Crystal & Symmetry & System & Functional & Remark & Result \\
\hline
tetragonal Hf₇Ti₂CdSn₂ & No. 123 & partner: MgO(001) & r²SCAN & - & r²SCAN work of adhesion W_ad with MgO(001) 1.89 J/m2 \\
Fm-3m PbF2(111) on R-3 ScCl3(0001) & - & - & r²SCAN+rVV10 with HSE06 band edges & - & valence band offset of PbF₂ with respect to ScCl₃ 1.49 eV; conduction band offset of PbF₂ with respect to ScCl₃ 1.76 eV \\
TaC(100)/TiSi₂(010) [Cmcm] & - & - & r²SCAN+rVV10 & - & ideal work of separation (W_sep) 2.59 J/m2; shortest interatomic distance across the interface 1.94 Å; contact potential across the interface -0.196 eV \\
Hf(0001) deposited on Li₂O(111) (antifluorite type) & - & - & r²SCAN+rVV10 & this method failed a lab check: a work of adhesion's change between two substrates & separation work 0.810 J/m2; work of adhesion (capped at twice the metal surface energy) 0.810 J/m2; Young–Dupré contact angle 129 ° \\
AgNbO3/CaSnO3 on GdScO3(001) & - & - & a dielectric-dependent hybrid+SOC & this method failed a lab check: barrier for electrons & conduction band offset of CaSnO₃ with respect to AgNbO₃ 1.15 eV \\
ScSi on top of CdS(0001) & - & - & r²SCAN with HSE06 band edges & this method failed a lab check: a barrier's change between two contacts on one III–V crystal; this method failed a lab check: a barrier's change between two nitrides or other such compounds on Si or Ge & Schottky barrier Φ_n -0.643 eV; Schottky barrier Φ_p 2.81 eV \\
Fm-3m CaSe(100) on P63/mmc BN(0001) & - & - & r²SCAN+rVV10 & - & ideal work of separation (W_sep) 0.306 J/m2; shortest interatomic distance across the interface 3.54 Å; potential step due to the interface dipole 0.220 eV \\
Cmcm ZrGe2(021) on Fm-3m HfN(100) & - & - & r²SCAN+rVV10 & - & ideal work of separation (W_sep) 1.87 J/m2; shortest interatomic distance across the interface 2.52 Å; contact potential across the interface 2.64 eV \\
Zr4Ta5Os2Al & Amm2 & - & r²SCAN & - & minimal coincident interface area with diamond(001) within 2% mismatch 95 Å²; misfit strain for the best simple match to diamond(001) 9.2 % \\
BiOBr(001)/Sb₂S₃(100) heterojunction & - & - & r²SCAN+rVV10 with HSE06 band edges & - & valence band offset of BiOBr with respect to Sb₂S₃ -2.01 eV; conduction band offset of BiOBr with respect to Sb₂S₃ -1.00 eV \\
Hf₃Te₂(001) contact to NaBr(100) & - & - & r²SCAN+rVV10 with HSE06 band edges & this method failed a lab check: a barrier's change between two metals on one substrate & Schottky barrier Φ_n 2.69 eV; Schottky barrier Φ_p 2.65 eV \\
Sr on top of Ge(001) & - & - & r²SCAN & - & interfacial energy σ -1.69 J/m2 \\
tetragonal Mn₂Fe₃Si & No. 129 & - & r²SCAN & - & total magnetic moment per atom 1.1 μB per atom \\
tetragonal Ta₅Ga₂N & No. 139 & (105) face & r²SCAN & - & specific surface energy 1.9 J/m2 \\
TiO₂(112) [I4₁/amd]/Ca₃Ti₂O₇(100) heterojunction, fit 2 & - & - & r²SCAN+rVV10 with HSE06 band edges & - & valence band offset of TiO₂ with respect to Ca₃Ti₂O₇ 0.741 eV; conduction band offset of TiO₂ with respect to Ca₃Ti₂O₇ 0.301 eV \\
tetragonal BeGa₂SnP₄ & No. 121 & - & G0W0 with spin-orbit coupling & - & computed band gap 2.0 eV \\
InGaO₃(0001)/cubic C(111) heterojunction & - & - & r²SCAN+rVV10 with HSE06 band edges & - & valence band offset of InGaO₃ with respect to C -0.345 eV; conduction band offset of InGaO₃ with respect to C -2.35 eV \\
P63/mmc NbSe2(0001) on Fm-3m Rh(111) & - & - & r²SCAN+rVV10 & - & ideal work of separation (W_sep) 1.93 J/m2; shortest interatomic distance across the interface 2.39 Å; contact potential across the interface 0.627 eV \\
tetragonal Ga₂Ti₂O₇ & No. 87 & - & r²SCAN & - & cell volume per atom 11 Å³/atom \\
monoclinic Pd₇In₃ & No. 12 & - & r²SCAN & - & ρ_calc 11.11 g/cm^3; energy relative to competing phases 2 meV atom⁻¹; energy of cohesion 4.13 eV atom⁻¹; N(E_F) 0.28 per eV per atom \\
tetragonal GeO₂(100)/WSe₂(0001) & - & - & r²SCAN+rVV10 & - & ideal work of separation (W_sep) 0.320 J/m2; shortest interatomic distance across the interface 3.13 Å; potential step due to the interface dipole 0.558 eV \\
hexagonal Ba₆Y₂Ti₄O₁₇ & No. 194 & - & r²SCAN & - & ρ_calc 5.37 g/cm^3; energy relative to competing phases -9 meV atom⁻¹; energy of cohesion 6.46 eV atom⁻¹ \\
tetragonal LaReN₂ & No. 123 & - & r²SCAN & - & incompressibility 196 GPa \\
Ho3Pt2Al4 & P-62m & - & GGA-PBEsol & - & cell volume per atom 20 Å³/atom \\